rhombohedral Bi2CoTiO6 (R3, No. 146) by r2SCAN+U => mean Bader charge (Bi) 1.96 e, mean Bader charge (Co) 1.41 e, mean Bader charge (Ti) 2.34 e, mean Bader charge (O) -1.28 e
Ba4AgZr3O12 (Im-3m) by DFT-r2SCAN => mean Bader charge (Ag) 1.38 e, mean Bader charge (Ba) 1.59 e, mean Bader charge (Zr) 2.61 e, mean Bader charge (O) -1.30 e
trigonal HfZrCSb (P-3m1, No. 164) by DFT-r2SCAN => mean Bader charge (Hf) 1.70 e, mean Bader charge (Zr) 1.64 e, mean Bader charge (C) -2.24 e, mean Bader charge (Sb) -1.10 e
monoclinic Dy2CoSi2 (C2/m, No. 12) by DFT-r2SCAN => mean Bader charge (Dy) 1.42 e, mean Bader charge (Co) -0.64 e, mean Bader charge (Si) -1.10 e
V3W (Immm) by DFT-r2SCAN => mean Bader charge (V) 0.41 e, mean Bader charge (W) -1.24 e
monoclinic UH2I2Cl2 (C2/m, No. 12) by r2SCAN+rVV10 => mean Bader charge (U) 2.15 e, mean Bader charge (H) 0.00 e, mean Bader charge (I) -0.51 e, mean Bader charge (Cl) -0.56 e
orthorhombic Ba8Sr2Zn (Immm, No. 71) by DFT-r2SCAN => mean Bader charge (Ba) 0.41 e, mean Bader charge (Sr) -0.68 e, mean Bader charge (Zn) -1.89 e
Sc3Pt3Al2 (P63/mcm) by DFT-r2SCAN => mean Bader charge (Sc) 1.58 e, mean Bader charge (Pt) -2.59 e, mean Bader charge (Al) 1.51 e
orthorhombic BaSr2Cu (Cmcm, No. 63) by r2SCAN+rVV10 => mean Bader charge (Ba) 0.67 e, mean Bader charge (Sr) 0.68 e, mean Bader charge (Cu) -2.04 e
orthorhombic Ti2TaGe6 (C222, No. 21) by DFT-r2SCAN => mean Bader charge (Ti) 1.29 e, mean Bader charge (Ta) 0.97 e, mean Bader charge (Ge) -0.59 e
rhombohedral SrSn2 (R-3m, No. 166) by DFT-r2SCAN => mean Bader charge (Sr) 1.38 e, mean Bader charge (Sn) -0.69 e
tetragonal V2CrAl (P4/mmm, No. 123) by DFT-r2SCAN => mean Bader charge (V) 0.33 e, mean Bader charge (Cr) -0.46 e, mean Bader charge (Al) -0.21 e
Zr9Mo4Si (P63/mmc) by DFT-r2SCAN => mean Bader charge (Zr) 0.85 e, mean Bader charge (Mo) -1.35 e, mean Bader charge (Si) -2.23 e
monoclinic CaPt3Si2 (C2/m, No. 12) by DFT-r2SCAN => mean Bader charge (Ca) 1.45 e, mean Bader charge (Pt) -1.23 e, mean Bader charge (Si) 1.12 e
tetragonal La2ScPt3Si4 (P-4m2, No. 115) by DFT-r2SCAN => mean Bader charge (La) 1.59 e, mean Bader charge (Sc) 1.53 e, mean Bader charge (Pt) -1.80 e, mean Bader charge (Si) 0.17 e
tetragonal NbNi9Cu2 (P4/mmm, No. 123) by DFT-r2SCAN => mean Bader charge (Nb) 1.29 e, mean Bader charge (Ni) -0.15 e, mean Bader charge (Cu) 0.04 e